First-principles data

Compound; Symmetry; System; Functional; Remark; Result
tetragonal intermetallic RuCu2Al6; I4/mmm, no. 139; -; r2SCAN meta-GGA; -; average DOS within approximately ±0.2 eV of the Fermi level 0.378 states/eV per atom
tetragonal CuO (copper(II) oxide); P4_2/mmc, no. 131; 2 GPa; DFT (PBE); -; "average DOS within approximately ±0.2 eV of the Fermi level 0.566 states/eV per atom; Fermi velocity averaged over the Fermi surface 2.913 10⁵ m/s"
orthorhombic zirconium tin telluride ZrSnTe4; Cmmm, no. 65; -; r2SCAN meta-GGA; -; average DOS within approximately ±0.2 eV of the Fermi level 0.439 states/eV per atom
cubic Cd3SiO; Pm-3m, no. 221; -; DFT (PBEsol); doubtful; average DOS within approximately ±0.2 eV of the Fermi level 0.397 states/eV per atom
orthorhombic tungsten vanadium oxide WVO4; Cmmm, no. 65; biaxially strained by +2% in the (001) plane; PBEsol+SOC; -; average DOS within approximately ±0.2 eV of the Fermi level 0.527 states/eV per atom
rhombohedral Co3PtGeSi3; R3, no. 146; biaxially strained by +1.5% in the (11-20) plane; DFT (PBE); -; "average DOS within approximately ±0.2 eV of the Fermi level 0.466 states/eV per atom; energy relative to the unstrained structure 4.829 meV/atom; mean biaxial stress (tension positive) 4.164 GPa"
MgTaReZn; F-43m; -; r2SCAN meta-GGA; -; "average DOS within approximately ±0.2 eV of the Fermi level 0.452 states/eV per atom; Fermi velocity averaged over the Fermi surface 6.015 10⁵ m/s"
L11 PdPt; R-3m; -; vdW-DF-C09; -; "average DOS within approximately ±0.2 eV of the Fermi level 1.763 states/eV per atom; Fermi velocity averaged over the Fermi surface 3.563 10⁵ m/s"
rhombohedral InB4As5; R3m, no. 160; -; DFT-LDA; doubtful; average DOS within approximately ±0.2 eV of the Fermi level 0.228 states/eV per atom
FeNi3B2; Fmm2; -; DFT (PBEsol); not the ground state; "average DOS within approximately ±0.2 eV of the Fermi level 0.788 states/eV per atom; spin polarisation near the Fermi level -25.98 %; largest local spin magnetic moment μ_spin 1.629 Bohr magnetons"
hexagonal tungsten mononitride; P-6m2, no. 187; -; r2SCAN meta-GGA; -; "average DOS within approximately ±0.2 eV of the Fermi level 0.489 states/eV per atom; Fermi velocity averaged over the Fermi surface 7.403 10⁵ m/s"
Ni2Cu; I4/mmm; -; WC; -; "average DOS within approximately ±0.2 eV of the Fermi level 1.455 states/eV per atom; Fermi velocity averaged over the Fermi surface 2.196 10⁵ m/s; spin polarisation near the Fermi level -69.39 %; largest local spin magnetic moment μ_spin 0.481 Bohr magnetons"
half-Heusler MgNiBi; F-43m, no. 216; -; DFT (PBEsol); -; "average DOS within approximately ±0.2 eV of the Fermi level 0.480 states/eV per atom; Fermi velocity averaged over the Fermi surface 6.810 10⁵ m/s; directionally averaged bare plasma frequency 5.669 eV; ρ0λ averaged over transport directions 11.18 10⁻¹⁶ Ω m²"
hexagonal ZrCl3 (zirconium trichloride); P6_3/mcm, no. 193; biaxially strained by -2% in the (11-20) plane; DFT (PBEsol); doubtful; average DOS within approximately ±0.2 eV of the Fermi level 0.385 states/eV per atom
trigonal SnReS3Se; P3m1, no. 156; -; rev-vdW-DF2; -; "average DOS within approximately ±0.2 eV of the Fermi level 0.417 states/eV per atom; spin polarisation near the Fermi level 62.73 %; largest local spin magnetic moment μ_spin 0.797 Bohr magnetons"
trigonal WZrS3Se; P3m1, no. 156; biaxially strained by +1.2% in the (0001) plane; PBE+D3(BJ); doubtful; average DOS within approximately ±0.2 eV of the Fermi level 0.238 states/eV per atom